Simulation summary

At the r2SCAN level, RhSn4S8 in R-3m shows a bulk resistivity times mean free path along the axis where the product is largest of 42.6 ×10⁻¹⁶ Ω m² and a degree of transport spin polarisation of 42 %. At the r2SCAN level, Sr4ZnIn3 in P4/mmm, No. 123 shows a bulk resistivity times mean free path along the axis where the product is largest of 24.7 ×10⁻¹⁶ Ω m². According to r2SCAN, Pt2Ag2Au3 in C2/m, No. 12 has a bulk resistivity times mean free path along the axis where the product is largest of 14.3 ×10⁻¹⁶ Ω m². At the r2SCAN+rVV10 level, La4GeSbSe2 in P2/m, No. 10 shows a bulk resistivity times mean free path along the axis where the product is largest of 33.2 ×10⁻¹⁶ Ω m². At the r2SCAN level, La3MgAl2 in P-3m1 shows a bulk resistivity times mean free path along the axis where the product is largest of 40.7 ×10⁻¹⁶ Ω m². At the r2SCAN level, Cu3Au5 in Cmmm shows a bulk resistivity times mean free path along the axis where the product is largest of 10.7 ×10⁻¹⁶ Ω m². According to r2SCAN, Li2Rh3B2 in Pbam, No. 55 has a bulk resistivity times mean free path along the axis where the product is largest of 27.7 ×10⁻¹⁶ Ω m². At the r2SCAN+rVV10 level, Na2UHf2Te6 in C2/m, No. 12 shows a bulk resistivity times mean free path along the axis where the product is largest of 189 ×10⁻¹⁶ Ω m² and a degree of transport spin polarisation of 47 %.